Simulation summary

Compound	Space group	Case	Theory	Remark	E_surf [J m-2]
CsHgBrI2	P21/m	(010) surface, 16.8 Å film	PET-OMAD-S (machine-learned potential)	-	0.05
Sr2PtAl	R3m	(11-20) surface, 4.3 Å film	MS-B86bl	doubtful: it includes the strain energy of another functional's geometry	0.56
wolframite-type GaTaO4	P2/c	(010) surface, 16.7 Å film	DFT-LDA	doubtful: it includes the strain energy of another functional's geometry	1.64
Cu3 Si2 Sr1	P6₃/mmc	(101̄0) slab, slab thickness = 7.0 Å	HSE	doubtful: it includes the strain energy of another functional's geometry	1.21
L12 PtCu₃	-	(111) slab, slab thickness = 10.6 Å	MEAM (force field)	-	1.38
Li1 Se2 V1	R3m	(112̄0) slab, slab thickness = 6.7 Å	HSE	-	0.64
Bi2 Ga1 In1	C2/m	(110) slab, slab thickness = 4.3 Å	r²SCAN	doubtful: it includes the strain energy of another functional's geometry	0.25
Pb4 S5 Sn1	C2/m	(010) slab, slab thickness = 4.1 Å	SevenNet-l3i5 (machine-learned potential)	-	0.14
Ru5Ni3	P-6m2	(11-20) surface, 6.6 Å film	SevenNet-0 (machine-learned potential)	-	2.74
Ge1 Ti1	Cmcm	(001) slab, slab thickness = 16.5 Å	GGA-PBEsol	-	1.68
C1 Hf2 N4	P3̄m1	(101̄1) slab, slab thickness = 11.3 Å	HSE	-	0.96
Mg1 Rh1 Zr1	P4/nmm	(100) slab, slab thickness = 13.0 Å	DFT-LDA	doubtful: it includes the strain energy of another functional's geometry	2.20